DFT results

According to r2SCAN+rVV10, a surface W atom (bonded to 10 W, and to O of the adsorbate; level with the adsorbate-free surface's top heavy atom; one of 2 alike) beside the adsorbed product of the step H2O → OH* + H* (H2O dissociates at a bond to H) on bare W(110) (coverage 0.88 per nm²) (remark: the product may have lower forms) has a minimum W–W bond length of 2.66 angstrom, an upper end of the W–W bond-length range of 3.17 angstrom and a W–O bond length to the adsorbate of 2.12 angstrom.